Simulation summary

| compound | theory | remark | bond dissociation energy (BDE) at 0 K [eV] |
|---|---|---|---|
| reaction SbBr2(NH2)(g) → SbBr(NH2)(g) + Br(g) | CCSD(T)//ωB97X-D3(BJ) | not checked against measurements | 2.86 |